Compound, Functional, Valence offset (film less substrate) [eV], Conduction offset (film less substrate) [eV]
"P63mc AlN(10-10) on R-3m B6O(10-11), fit 2", r²SCAN+rVV10 with HSE06 band edges, -1.34, 1.50